Simulation summary

We ran PBEsol on HSE06 geometries on Cu on In's site in bixbyite In2O3 (space group Ia-3) (charge 0, spin 1, on the In site with 6 O at a mean 2.18 Å, about S6 symmetry, nucleus: In with 6 O at 2.13 to 2.22 Å, 3.3 Å from the atom with the most spin, mean of 6 alike) (remark: the isotropic part lacks core polarization) and found that its isotropic ¹¹⁵In hyperfine coupling a is -29.6 MHz and its axial ¹¹⁵In hyperfine coupling b (A∥ = a + 2b) is 0.39 MHz. When Si on Ga's site next to a vacancy of In in InGaZnO4 (space group P2/m) (Ga and Zn ordered in rows, charge -1, spin 1/2, on the In site with 6 O at a mean 2.19 Å, about C1 symmetry, nucleus: In with 6 O at 2.09 to 2.26 Å, 2.24 Å from the atom with the most spin) is calculated with HSE (remark: the isotropic part lacks core polarization), the isotropic ¹¹⁵In hyperfine coupling a is -75.0 MHz and the axial ¹¹⁵In hyperfine coupling b (A∥ = a + 2b) is -2.26 MHz.